loss of the CH₃C(CH₂)C(CH₂)CH₂ ligand from Ru(CH₃C(CH₂)C(CH₂)CH₂)* to give Ru* + CH₃C(CH₂)C(CH₂)CH₂* on the Al termination of RuAl(100) by harmonic transition-state theory on r2SCAN+rVV10//rev-vdW-DF2 (remark: the same calculation in rev-vdW-DF2 missed its lab check on barriers; DFT didn't follow the whole path) -> log10 k_fwd (s⁻¹) at 200 °C -1.7, log10 k_fwd (s⁻¹) at 300 °C 1.0, log10 k_fwd (s⁻¹) at 400 °C 2.9, log₁₀(k_−1/s⁻¹), reverse step, per site with θ = 1 for each reacting adsorbate, T = 300 °C 8.8
gas-phase dissociative ionization e⁻ + BMe2(NH3) → BMe(NH3) + CH3⁺ + 2 e⁻ by CCSD(T)//ωB97X-D3(BJ) (remark: not checked against measurements) -> minimum energy thermochemically required for the reaction at 0 K 13.40 eV
a-InZnO (In:Zn = 1:5), O atom (neighbours Zn at 1.89 Å (which has 4 O), Zn at 2.03 Å (4 O), Zn at 2.10 Å (5 O), Zn at 2.10 Å (4 O); 2.77 Å from the defect) at interstitial H (charge 0; as H on metal; nearest metals Zn at 1.7 Å, Zn at 1.7 Å, Zn at 2.5 Å, Zn at 2.9 Å and Zn at 3.0 Å) by LAK on r2SCAN geometries (remark: a learned potential made the glass; the structure isn't a minimum in HSE06; this form is never the stable one in HSE06) -> s-projected atomic spin population (PAW sphere) 0.004 electrons, on-site p spin magnetisation within the PAW radius 0.144 electrons
pre-reactive complex in the gas-phase reaction of MoCl₄ with CH₃CH(CH₃)OH forming Mo(CH₃CH(CH₃)O)Cl₃ and HCl, spin multiplicity 3 by PBE0-D3(BJ)//ωB97X-D3(BJ) (remark: not checked against measurements) -> relative enthalpy ΔH at 298 K (isolated reactants taken as zero) -78.4 kJ mol⁻¹
4-atom Ir cluster on the bare TiN(100) surface, no reaction with the surface by r2SCAN+rVV10 (remark: this method missed its lab check) -> energy of the heaped or upright form less the flat-lying form -0.96 eV
dissociation of adsorbed AlH(CH₃)₂ into adsorbed Al(CH₃)₂ and H on the Al/Ir-terminated IrAl(110) surface by harmonic transition-state theory on r2SCAN+rVV10//rev-vdW-DF2 (remark: the same calculation in rev-vdW-DF2 missed its lab check on barriers; it probably has a faster way to split) -> log₁₀(k_−1/s⁻¹), reverse step, per site with θ = 1 for each reacting adsorbate, T = 300 °C 10.3, log10 of the reactive sticking coefficient at 300 °C 0.0
an adatom of F on free-standing monolayer 1T-PtS2 by r2SCAN+rVV10 -> thermodynamically stable charge state with the Fermi level at mid-gap 0.00 e
amorphous hydrogenated silicon carbonitride (a-SiCN:H) containing 39 at.% hydrogen (Si₃₆N₂₂C₂₈H₅₄ model), reaction Si-N + H2O → Si-OH + H-N of one molecule with one Si-N bond, at one 1.77 Å bond picked for a low transition state, with the attacked Si bonded to 2 N and 2 C, and the leaving N to 1 H and 2 Si at angles of 116° and 118° to the bond, before the molecule comes by r2SCAN+rVV10 (remark: the glass is a bond-switching model) -> Bader atomic charge Q of the attacked silicon centre 2.87 e, Bader effective charge of the departing N atom -1.93 e
6-atom Ag cluster on the bare m-HfO₂(1̄11) surface, no reaction with the surface by r2SCAN+rVV10 (remark: this method missed its lab check; the flat form isn't level) -> energy of the heaped or upright form less the flat-lying form -0.05 eV
a-GaZnO (Ga:Zn = 5:1), Ga atom (bonded to 5 O; to 4 O without the defect; 2.47 Å from the defect) at interstitial H (charge +1; as a hydroxyl; nearest metals Ga at 2.3 Å, Ga at 2.4 Å, Ga at 2.5 Å, Ga at 2.5 Å and Ga at 3.1 Å) by HSE06 on r2SCAN geometries (remark: such values missed their lab check; a learned potential made the glass) -> ⁷¹Ga NMR quadrupolar coupling parameter C_Q 23.8 MHz
NiSi (Pnma), Rh_Si defect by LAK + defect scattering theory (remark: not checked against measurements) -> Tr(Δρ_0)/(3c) (c → 0) 24.5 μΩ cm per at.%
amorphous InGaZnO4 of low density (5.53 g/cm³), Zn atom (with a share of the trapped electrons; neighbours O at 1.95 Å; H at 1.67 Å; nearest metal In at 2.56 Å; 1.22 Å from the defect) at an O vacancy holding one H (charge -1; as H on metal; the missing O was bonded to 1 In and 2 Zn; nearest metals Zn at 1.2 Å, In at 1.9 Å, Zn at 2.1 Å, Ga at 3.1 Å and Zn at 3.7 Å) by HSE06 ΔSCF on r2SCAN geometries (remark: not checked against measurements; a learned potential made the glass; metals trap two of the electrons, and in HSE06 such forms are almost never as stable as charge +1; includes a lasting rearrangement of the glass; without the cell's charged background, about 0.2 eV higher per unit of positive charge) -> E_B(Zn 2p) − ⟨E_B(Zn 2p, defect-free film)⟩ 0.64 eV
Si₄O₅N₂ in non-crystalline form, one Xe atom, at the bottleneck of one simulation cell, within a ring of 8 Si, 3 N and 5 O, centered 1.74 Å from the nearest atom of the unperturbed glass, shortest contact Xe···O 2.68 Å by transition-state theory on r2SCAN+rVV10 (remark: not checked against measurements; a learned potential made the glass; uncertain by an order of magnitude or more; a real film may be far more permeable) -> log10(P in mol/m/s/Pa) for the given cell, dilute-gas regime, 25 °C -61.0, log10(P in mol/m/s/Pa) for the given cell, dilute-gas regime, 200 °C -43.8, log10(P in mol/m/s/Pa) for the given cell, dilute-gas regime, 400 °C -35.1, log10(P in mol/m/s/Pa) for the given cell, dilute-gas regime, 900 °C -26.2
(001)-oriented monoclinic HfO₂ between (001)-oriented Ti₃AlC electrodes, interstitial H (4.1 Å into the electrode from the electrode's outer plane; nearest its centre are H at 0.0 Å, Al at 1.9 Å and Ti at 2.0 Å) in a stack by PBEsol on r2SCAN geometries (remark: atoms' shifts narrowly missed their lab check; one small model of the interface; the stack's own moments are left out) -> defect-induced ΔE_B(Ti 2p) (initial state, averaged over 2 atoms 3.5 Å from the defect center) 0.01 eV, defect-induced ΔE_B(Ti 2p) (initial state, averaged over 4 atoms 3.6 Å from the defect center) 0.01 eV
V_O defect in the interface region of a-Al₂O₃ on a-InGa₃Zn₂O₈, 1.3 Å into the amorphous Al2O3 from interface 2, total charge +1, reaction: H in the O vacancy → the vacancy + H on a nearby anion by r²SCAN (remark: one path at one site in one model; only H's modes are counted; not checked against measurements) -> zero-point vibrational energy (ZPVE) correction to the forward barrier height, with H -0.087 eV, zero-point energy correction to the forward activation energy, with deuterium -0.062 eV, ZPE(transition state) − ZPE(final state) for hydrogen -0.158 eV, zero-point energy correction to the reverse barrier for deuterium -0.112 eV, reaction ZPE change, products minus reactants, with ¹H 0.071 eV, zero-point energy correction to the reaction energy, with deuterium 0.050 eV
wurtzite AlN with Sr on 8.33% of the cation sites and Hf on 8.33% of the cation sites, stress-free, one quasi-random Al40Sr4Hf4N48 cell by r2SCAN+rVV10 -> average Born dynamical charge of Al transverse to the c axis 2.58 e, mean Z*_33 of Al (3 ∥ c) 2.72 e, average Born dynamical charge of Sr transverse to the c axis 2.30 e, mean Z*_33 of Sr (3 ∥ c) 2.42 e, average Born dynamical charge of Hf transverse to the c axis 3.60 e, mean Z*_33 of Hf (3 ∥ c) 4.09 e
hexagonal BN, Re_B defect by HSE06 (remark: a charge may not be stable) -> lowest stable defect charge state -2 e
CH₃CH(CH₃)O adlayer/TiSi(210) (Si-terminated, b < c < a), A = 0.97 nm² by r2SCAN+rVV10//rev-vdW-DF2 (remark: not checked against measurements) -> coverage-dependent average formation energy per adsorbate, θ = 1.0 nm⁻², relative to CH₄, H₂O and H₂ in the gas phase 0.95 eV, coverage-dependent average formation energy per adsorbate, θ = 2.1 nm⁻², relative to CH₄, H₂O and H₂ in the gas phase 0.89 eV, coverage-dependent average formation energy per adsorbate, θ = 3.1 nm⁻², relative to CH₄, H₂O and H₂ in the gas phase 0.90 eV, coverage-dependent average formation energy per adsorbate, θ = 4.1 nm⁻², relative to CH₄, H₂O and H₂ in the gas phase 0.91 eV, coverage-dependent average formation energy per adsorbate, θ = 5.1 nm⁻², relative to CH₄, H₂O and H₂ in the gas phase 1.21 eV
clean (0001) surface of ruthenium in comparison with amorphous HfO₂ bearing 6.7 OH per square nanometer, initial uptake of tetrakis(dimethylamido)hafnium after the inhibitor iodoethane (100 Pa; a layer with a one-molecule gap in each cell wherever it stays), precursor partial pressure 10 Pa by transition-state theory on r2SCAN+rVV10 (no better than guessing on published processes) (remark: this method missed its lab check on sticking probabilities; first steps on ideal surfaces, not a film's selectivity; one patch of a glass that a learned potential made; this approach missed its lab check on selectivity; uptake on HfO2 may be too low; uptake on Ru(0001) may be too high) -> log10 of the uptake rate ratio of Ru(0001) to HfO₂ at 150 °C -0.8, log10 of the uptake rate ratio of Ru(0001) to HfO₂ at 250 °C -2.4
Zr₂Al₂O₇ in non-crystalline form, one He atom, bottleneck in one glass model, ring made of 2 Al, 2 Zr and 4 O atoms, centred 1.59 Å from the nearest unperturbed host atom, closest guest–host contact He–Al at 1.74 Å by r2SCAN+rVV10 (remark: not checked against measurements; a learned potential made the glass; bonds of the glass change) -> E_a for permeation (highest transition state on the easiest route through the glass vs. the free gas) 2.03 eV, diffusion barrier (highest point on the lowest-barrier path through the glass, relative to the lowest-energy site) 1.55 eV, permeation-barrier zero-point correction ΔE_ZPE 0.09 eV
an isolated pair of neutral H and Pb atoms, lowest electronic state found by scalar-relativistic r2SCAN -> highest occupied molecular orbital energy at a separation of 0.7 Å -5.14 eV, highest occupied molecular orbital energy at a separation of 0.8 Å -5.03 eV, highest occupied molecular orbital energy at a separation of 0.9 Å -4.60 eV, highest occupied molecular orbital energy at a separation of 1 Å -4.46 eV, highest occupied molecular orbital energy at a separation of 1.1 Å -4.35 eV, highest occupied molecular orbital energy at a separation of 1.2 Å -4.26 eV
β-Si₃N₄, P_Si defect by HSE06 (remark: the host's gap may be too narrow; this method missed its lab check) -> (+/-) thermodynamic transition level above the valence band edge 4.02 eV, (+/-) thermodynamic transition level below the conduction band edge 1.75 eV, (-/3-) thermodynamic transition level above the valence band edge 4.98 eV, (-/3-) thermodynamic transition level below the conduction band edge 0.79 eV
α-cristobalite SiO2(101) with 4.9 single silanols per nm², reaction O-H* + B(OEt)3 → O-B(OEt)2* + EtOH (first ligand exchange), 1.63 nm² cell by r2SCAN+rVV10 -> new B-O bond length in the product 1.36 Å
CH3C adsorbed on Ir(111) by r2SCAN+rVV10//rev-vdW-DF2 (remark: the same calculation in rev-vdW-DF2 missed its lab check) -> ΔE_f [CH₄(g)/H₂(g) reference] 0.71 eV